| crystal | symmetry | system | theory | remark | result |
|---|---|---|---|---|---|
| cubic Y2O3 | Ia-3 | B on Y's site, on the 8a site with 6 O neighbours at a mean 2.28 Å | DD-RSH-CAM | this charge state isn't settled | d$_{NN}$(B–O) at q = 0 1.38 angstrom; B dopant offset from the lattice site at q = 0 1.27 angstrom; d$_{NN}$(B–O) at q = -1 1.36 angstrom; B dopant offset from the lattice site at q = -1 1.30 angstrom; d$_{NN}$(B–O) at q = -2 1.37 angstrom; B dopant offset from the lattice site at q = -2 1.25 angstrom |
| monoclinic HfO2 | P21/c | interstitial B | HSE | - | d$_{NN}$(B–O) at q = +3 1.44 angstrom; d$_{NN}$(B–O) at q = +1 1.41 angstrom; d$_{NN}$(B–O) at q = -1 1.41 angstrom |
| YAG (YAG) | - | B replacing Y (B$_{\mathrm{Y}}$) | DD-RSH-CAM | - | d$_{NN}$(B–O) at q = +4 1.39 angstrom; B dopant offset from the lattice site at q = +4 1.24 angstrom; d$_{NN}$(B–O) at q = +3 1.48 angstrom; B dopant offset from the lattice site at q = +3 1.02 angstrom; d$_{NN}$(B–O) at q = +1 1.37 angstrom; B dopant offset from the lattice site at q = +1 1.59 angstrom |
| HfZrO$_{4}$ (HZO) | P-1 | interstitial B (B$_{\mathrm{i}}$), chemically ordered alloy | HSE | - | d$_{NN}$(B–O) at q = +3 1.44 angstrom; d$_{NN}$(B–O) at q = +1 1.41 angstrom; d$_{NN}$(B–O) at q = 0 1.46 angstrom; d$_{NN}$(B–O) at q = -1 1.51 angstrom |